Calculated properties

Q: What does SevenNet-0 (machine-learned potential) give for SrSnH6 in Fm-3m?
A: The bulk modulus is 23 GPa.

Q: What does PBEsol give for Ta4MnCo in I422?
A: The bulk modulus is 233 GPa.

Task: estimate the SevenNet-l3i5 (machine-learned potential) result for SrSnP2O8 in C2/m.
Answer: bulk modulus 65 GPa

Q: What does PBEsol give for Fe3Pt6Mn2Ni in C2/m (remark: not the ground state)?
A: The bulk modulus is 213 GPa.

Task: estimate the PBEsol result for Ti6Zn4AlCd in C2/m.
Answer: bulk modulus 118 GPa

Task: estimate the HSEsol result for Li4RaSb2 in R-3m.
Answer: bulk modulus 31 GPa

Q: What does r2SCAN give for GaAl2As3 in C222?
A: The bulk modulus is 75 GPa.

Task: estimate the PET-MAD-S 1.6 (machine-learned potential) result for K2LiOCl in P4/mmm.
Answer: bulk modulus 32 GPa

Q: What does PBEsol give for CdAl4As4Se in R3m?
A: The bulk modulus is 68 GPa.

Task: estimate the SevenNet-0 (machine-learned potential) result for HgCd3SSe3 in Cm.
Answer: bulk modulus 45 GPa

Task: estimate the PBEsol result for BaSrLaTaO6 in R3.
Answer: bulk modulus 127 GPa

Task: estimate the PBEsol result for Na2InGaTe4 in I-4.
Answer: bulk modulus 20 GPa